Simulation summary

Task: estimate the HSE06+BSE result for hexagonal LiCsS (space group P-6m2, no. 187).
Answer: refractive index at 589 nm including excitonic effects 2.216

Q: What does HSE06+BSE give for Mg2ZnO3 (space group Immm) (+3.6% shear strain between [010] and [100])?
A: The refractive index at 589 nm including excitonic effects is 1.964.

Q: What does HSE06+BSE give for tetragonal HfCa2Ba4O8 (space group I4/mmm, no. 139)?
A: The refractive index at 589 nm including excitonic effects is 2.032.

Task: estimate the HSE06+BSE result for orthorhombic ordered Cd0.25Mg0.75O (space group Cmmm, no. 65).
Answer: refractive index at 589 nm including excitonic effects 1.969

Q: What does HSE06+BSE give for cubic Na3TeF (space group Pm-3m, no. 221) (-1.6% biaxial strain in the (001) plane)?
A: The refractive index at 589 nm including excitonic effects is 2.377.

Experiment gives Al2O3 (phase not stated) a refractive index of 1.77 (at 589 nm).
Q: What does HSE06+BSE give for Al2O3 (space group P63/mmc)?
A: The refractive index at 589 nm including excitonic effects is 1.784.

Task: estimate the HSE06+BSE result for InAl3N4 (space group Pm) (+2% biaxial strain in the (010) plane).
Answer: refractive index at 589 nm including excitonic effects 2.376

Q: What does HSE06+BSE give for CsLuO2 (space group P63/mmc) (on the lattice of RbLuO2)?
A: The refractive index at 589 nm including excitonic effects is 2.069.

Task: estimate the G0W0+BSE result for KNaBa2Br6 (space group R3) (-0.75% biaxial strain in the (0001) plane).
Answer: refractive index at 589 nm including excitonic effects 1.741

Task: estimate the HSE06+BSE result for hexagonal TlYSe2 (space group P63/mmc, no. 194).
Answer: refractive index at 589 nm including excitonic effects 3.233

Measurements on unstrained AlN (wurtzite, P63mc) find a refractive index of 2.15 (300 K, infrared).
Task: estimate the HSE06+BSE result for wurtzite aluminium nitride (+1% uniaxial strain along [0001]).
Answer: refractive index at 589 nm including excitonic effects 2.212

Measurements on ZnSiO3 (amorphous) find a refractive index of 1.65 (at 589 nm).
Task: estimate the HSE06+BSE result for ZnSiO3 (space group R3c).
Answer: refractive index at 589 nm including excitonic effects 1.915

When MgO (Fm-3m) is measured, the refractive index is 1.74 (mean index).
Q: What does HSE06+BSE give for tetragonal magnesium monoxide (space group P42/mnm, no. 136)?
A: The refractive index at 589 nm including excitonic effects is 1.818.

Q: What does HSE06+BSE give for hexagonal Ga3BN4 (space group P63mc, no. 186)?
A: The refractive index at 589 nm including excitonic effects is 2.372.

Q: What does HSE06+BSE give for orthorhombic LuYO3 (space group Pnma, no. 62) (+4.5% biaxial strain in the (001) plane)?
A: The refractive index at 589 nm including excitonic effects is 2.090.

When unstrained SiC (α, 6H, P63mc) is measured, the refractive index is 2.67.
Q: What does G0W0+BSE give for 6H-carborundum (space group P63mc, no. 186) (+2.4% biaxial strain in the (0001) plane)?
A: The refractive index at 589 nm including excitonic effects is 2.641.

Experiment gives unstrained BN (zincblende, F-43m) a refractive index of 2.117 (nominally at 540-590 nm).
Q: What does HSE06+BSE give for BN (space group F-43m) (+0.75% shear strain between [110] and [001])?
A: The refractive index at 589 nm including excitonic effects is 2.243.

Task: estimate the G0W0+BSE result for B1 beryllium monosulfide.
Answer: refractive index at 589 nm including excitonic effects 3.079

Q: What does G0W0+BSE give for rhombohedral ordered Mg0.5Hg0.5O (space group R-3m, no. 166) (at 4 GPa)?
A: The refractive index at 589 nm including excitonic effects is 2.537.

Task: estimate the HSE06+BSE result for triclinic ScLu2YO6 (space group P1, no. 1).
Answer: refractive index at 589 nm including excitonic effects 2.006

Task: estimate the G0W0+BSE result for wurtzite beryllium selenide (+3% shear strain between [1-100] and [11-20]).
Answer: refractive index at 589 nm including excitonic effects 2.581

Q: What does HSE06+BSE give for RbNaLi2S2 (space group P4mm)?
A: The refractive index at 589 nm including excitonic effects is 2.235.

Q: What does HSE06+BSE give for trigonal Al6AsN5 (space group P31m, no. 157)?
A: The refractive index at 589 nm including excitonic effects is 2.483.

Q: What does HSE06+BSE give for AlBN2 (space group P3m1) (at 4 GPa)?
A: The refractive index at 589 nm including excitonic effects is 2.262.